compound  symmetry  method  DOS within ~0.4 eV of E_F [states/eV per atom]
monoclinic SnPd  P21/m  DFT-PBEsol  0.370